Calculated properties

With r2SCAN, we obtain for the (0 0 1) surface plane of SrRuSi$_{2}$ (P2$_{1}$/m, no. 11) a surface energy of 1.01 J/m^2.
Calculations on the (1 2 1) surface plane of Ca$_{2}$NbO$_{4}$ (Pbam, no. 55) with r2SCAN (remark: may be polar) yield a surface energy of 1.02 J/m^2.
With r2SCAN, we obtain for the (10$\bar{1}$0) surface plane of BaGa(BO$_{3}$)F$_{2}$ (P$\bar{6}$2c, no. 190) a surface energy of 0.92 J/m^2.
Calculations on the (10$\bar{1}$2) surface plane of Sc$_{2}$Pd$_{3}$Ga (P$\bar{3}$m1, no. 164) with r2SCAN yield a surface energy of 1.23 J/m^2.
Calculations on the (1 1 8) surface plane of Mg$_{2}$Zn$_{3}$SeS$_{4}$ (I$\bar{4}$m2, no. 119) with r2SCAN+rVV10 yield a surface energy of 0.74 J/m^2.
With r2SCAN, we obtain for the (1 1 4) surface plane of Tb$_{3}$Ni$_{4}$Si$_{4}$ (Immm, no. 71) (spin-unpolarized) a surface energy of 1.51 J/m^2.
Calculations on the (1 0 $\bar{1}$) surface plane of ScHf$_{2}$N$_{3}$ (C2/m, no. 12) with r2SCAN+rVV10 yield a surface energy of 1.94 J/m^2.
With r2SCAN, we obtain for the (2 0 $\bar{1}$) surface plane of Li$_{2}$Ta$_{3}$N$_{5}$ (C2/m, no. 12) a surface energy of 1.33 J/m^2.
With r2SCAN, we obtain for the (2 0 1) surface plane of FeCr$_{2}$Se$_{4}$ (C2/m, no. 12) a surface energy of 0.56 J/m^2.
With r2SCAN, we obtain for the (0 0 1) surface plane of Th$_{2}$N$_{2}$Te (I4/mmm, no. 139) a surface energy of 0.71 J/m^2.
With r2SCAN+rVV10, we obtain for the (3 1 0) surface plane of Cs$_{2}$CuO$_{2}$ (I4/mmm, no. 139) a surface energy of 0.35 J/m^2.
Calculations on the (1 1 0) surface plane of Bi$_{3}$Se$_{2}$S$_{2}$ (C2/m, no. 12) with r2SCAN+rVV10 yield a surface energy of 0.15 J/m^2.
Calculations on the (2 0 1) surface plane of Ag$_{2}$ZnBr$_{2}$Cl$_{2}$ (Pmn2$_{1}$, no. 31) with r2SCAN+rVV10 yield a surface energy of 0.26 J/m^2.
Calculations on the (01$\bar{1}$5) surface plane of MoB$_{3}$ (molybdenum triboride) (R$\bar{3}$m, no. 166) with r2SCAN yield a surface energy of 3.26 J/m^2.
With r2SCAN, we obtain for the (11-20) surface of Pd2InTe (P-6m2) a surface energy of 0.73 J/m^2.
Calculations on the (10$\bar{1}$0) surface plane of CaCdSeS (P3m1, no. 156) with r2SCAN yield a surface energy of 0.47 J/m^2.